First-principles data

| Crystal | Space group | Case | Functional | Theoretical band gap [eV] |
|---|---|---|---|---|
| BeCd2ZnS4 | R3m | ε_[11-20] = -2.4%, uniaxial | DD-RSH-CAM | 3.0 |
| MgCd3Se4 | P-43m | - | HSE06 | 2.0 |